At the DFT (r2SCAN) level, Ga$_4$AuPd (No. 123) shows a mean atoms-in-molecules (AIM) basin volume for Pd of 20.5 Å³, a mean atoms-in-molecules (AIM) basin volume for Au of 24.5 Å³ and a mean atoms-in-molecules (AIM) basin volume for Ga of 15.8 Å³. According to r2SCAN+rVV10, InScS$_3$ (No. 36) has a mean atoms-in-molecules (AIM) basin volume for Sc of 10.3 Å³, a mean atoms-in-molecules (AIM) basin volume for In of 18.4 Å³ and a mean atoms-in-molecules (AIM) basin volume for S of 29.2 Å³. According to DFT (r2SCAN), RuLiCsF$_6$ (No. 149) has a mean atoms-in-molecules (AIM) basin volume for Cs of 36.7 Å³, a mean atoms-in-molecules (AIM) basin volume for Li of 3.0 Å³, a mean atoms-in-molecules (AIM) basin volume for Ru of 10.7 Å³ and a mean atoms-in-molecules (AIM) basin volume for F of 15.9 Å³. According to r2SCAN+rVV10, rubidium telluride (No. 194) has a mean atoms-in-molecules (AIM) basin volume for Rb of 30.4 Å³ and a mean atoms-in-molecules (AIM) basin volume for Te of 62.9 Å³. At the DFT (r2SCAN) level, Cu$_6$Th (No. 62) shows a mean atoms-in-molecules (AIM) basin volume for Th of 20.9 Å³ and a mean atoms-in-molecules (AIM) basin volume for Cu of 13.5 Å³. At the r2SCAN+rVV10 level, K2NaSb (P63/mmc) shows a mean atoms-in-molecules (AIM) basin volume for K of 26.1 Å³, a mean atoms-in-molecules (AIM) basin volume for Na of 14.1 Å³ and a mean atoms-in-molecules (AIM) basin volume for Sb of 80.9 Å³. According to DFT (r2SCAN), InAu$_3$Mg$_5$ (No. 193) has a mean atoms-in-molecules (AIM) basin volume for Mg of 6.4 Å³, a mean atoms-in-molecules (AIM) basin volume for Au of 38.6 Å³ and a mean atoms-in-molecules (AIM) basin volume for In of 23.0 Å³. According to r2SCAN+rVV10, ThCeCs$_2$Se$_4$ (No. 10) has a mean atoms-in-molecules (AIM) basin volume for Cs of 38.0 Å³, a mean atoms-in-molecules (AIM) basin volume for Ce of 22.4 Å³, a mean atoms-in-molecules (AIM) basin volume for Th of 23.5 Å³ and a mean atoms-in-molecules (AIM) basin volume for Se of 37.8 Å³. According to DFT (r2SCAN), TbPt2Ge2 (P4/nmm) has a mean atoms-in-molecules (AIM) basin volume for Tb of 17.1 Å³, a mean atoms-in-molecules (AIM) basin volume for Pt of 22.5 Å³ and a mean atoms-in-molecules (AIM) basin volume for Ge of 15.0 Å³. According to DFT (r2SCAN), Al$_4$Bi$_2$BaO$_{12}$ (No. 87) has a mean atoms-in-molecules (AIM) basin volume for Ba of 25.3 Å³, a mean atoms-in-molecules (AIM) basin volume for Bi of 12.2 Å³, a mean atoms-in-molecules (AIM) basin volume for Al of 3.2 Å³ and a mean atoms-in-molecules (AIM) basin volume for O of 13.5 Å³. According to r2SCAN+rVV10, Sn$_2$BiRbCl$_8$ (No. 2) has a mean atoms-in-molecules (AIM) basin volume for Rb of 28.4 Å³, a mean atoms-in-molecules (AIM) basin volume for Bi of 20.6 Å³, a mean atoms-in-molecules (AIM) basin volume for Sn of 26.1 Å³ and a mean atoms-in-molecules (AIM) basin volume for Cl of 32.8 Å³. According to DFT (r2SCAN), Ga$_2$IrRuCa (No. 129) has a mean atoms-in-molecules (AIM) basin volume for Ca of 13.2 Å³, a mean atoms-in-molecules (AIM) basin volume for Ru of 20.9 Å³, a mean atoms-in-molecules (AIM) basin volume for Ir of 26.6 Å³ and a mean atoms-in-molecules (AIM) basin volume for Ga of 14.9 Å³. According to r2SCAN+rVV10, Ge$_2$O$_3$ (No. 148) has a mean atoms-in-molecules (AIM) basin volume for Ge of 13.3 Å³ and a mean atoms-in-molecules (AIM) basin volume for O of 12.9 Å³. At the DFT (r2SCAN) level, RhVTa (No. 99) shows a mean atoms-in-molecules (AIM) basin volume for Ta of 15.2 Å³, a mean atoms-in-molecules (AIM) basin volume for V of 11.5 Å³ and a mean atoms-in-molecules (AIM) basin volume for Rh of 18.1 Å³. At the DFT (r2SCAN) level, Nb$_2$CaN$_4$ (No. 63) shows a mean atoms-in-molecules (AIM) basin volume for Ca of 11.1 Å³, a mean atoms-in-molecules (AIM) basin volume for Nb of 9.9 Å³ and a mean atoms-in-molecules (AIM) basin volume for N of 13.2 Å³. At the DFT (r2SCAN) level, ordered Ag$_2$Te$_{0.5}$Se$_{0.5}$ (No. 15) shows a mean atoms-in-molecules (AIM) basin volume for Ag of 20.1 Å³, a mean atoms-in-molecules (AIM) basin volume for Te of 28.9 Å³ and a mean atoms-in-molecules (AIM) basin volume for Se of 24.0 Å³. At the DFT (r2SCAN) level, Cs2CdSnO4 (I-4) shows a mean atoms-in-molecules (AIM) basin volume for Cs of 33.1 Å³, a mean atoms-in-molecules (AIM) basin volume for Cd of 18.1 Å³, a mean atoms-in-molecules (AIM) basin volume for Sn of 14.0 Å³ and a mean atoms-in-molecules (AIM) basin volume for O of 17.8 Å³. According to DFT (r2SCAN), VNaCl$_2$F$_4$ (No. 12) has a mean atoms-in-molecules (AIM) basin volume for Na of 8.7 Å³, a mean atoms-in-molecules (AIM) basin volume for V of 6.4 Å³, a mean atoms-in-molecules (AIM) basin volume for Cl of 33.8 Å³ and a mean atoms-in-molecules (AIM) basin volume for F of 16.3 Å³. At the DFT (r2SCAN) level, MgTe$_6$O$_{13}$ (No. 148) shows a mean atoms-in-molecules (AIM) basin volume for Mg of 4.9 Å³, a mean atoms-in-molecules (AIM) basin volume for Te of 16.6 Å³ and a mean atoms-in-molecules (AIM) basin volume for O of 14.1 Å³. At the r2SCAN+rVV10 level, Zn$_4$(C$_2$O$_4$)(PO$_4$)$_2$·2H$_2$O (No. 14) shows a mean atoms-in-molecules (AIM) basin volume for Zn of 9.3 Å³, a mean atoms-in-molecules (AIM) basin volume for H of 1.6 Å³, a mean atoms-in-molecules (AIM) basin volume for C of 4.2 Å³, a mean atoms-in-molecules (AIM) basin volume for P of 2.8 Å³ and a mean atoms-in-molecules (AIM) basin volume for O of 14.3 Å³. According to DFT (r2SCAN), Zn$_5$Au$_6$Zr (No. 65) has a mean atoms-in-molecules (AIM) basin volume for Zr of 13.0 Å³, a mean atoms-in-molecules (AIM) basin volume for Au of 20.9 Å³ and a mean atoms-in-molecules (AIM) basin volume for Zn of 11.9 Å³. According to DFT (r2SCAN), AgCu$_3$ (No. 123) has a mean atoms-in-molecules (AIM) basin volume for Cu of 12.0 Å³ and a mean atoms-in-molecules (AIM) basin volume for Ag of 15.9 Å³. According to DFT (r2SCAN), AuMg$_3$Ba$_4$ (No. 123) has a mean atoms-in-molecules (AIM) basin volume for Ba of 34.0 Å³, a mean atoms-in-molecules (AIM) basin volume for Mg of 44.7 Å³ and a mean atoms-in-molecules (AIM) basin volume for Au of 41.0 Å³. At the DFT (r2SCAN) level, TlCd$_3$C$_4$O$_{12}$ (No. 155) shows a mean atoms-in-molecules (AIM) basin volume for Tl of 21.1 Å³, a mean atoms-in-molecules (AIM) basin volume for Cd of 14.6 Å³, a mean atoms-in-molecules (AIM) basin volume for C of 3.2 Å³ and a mean atoms-in-molecules (AIM) basin volume for O of 14.1 Å³.